First-principles data

Sr2HfTiO6 (P4/mmm) was studied in DFT (PBEsol), where its volume per atom equals 12.8 Å³/atom.
Mg3Eu4Ga2Sn3 (P63/mmc) was studied in PBE+U, where its volume per atom equals 28.0 Å³/atom.
Within DFT (PBEsol), NaCl-type GdS (+1.5% isotropic strain within the (11-20) plane) is found to have a volume per atom of 21.4 Å³/atom.
ScGa2AlN4 (Pm, No. 6) was studied in DFT (PBE), where its volume per atom equals 12.2 Å³/atom.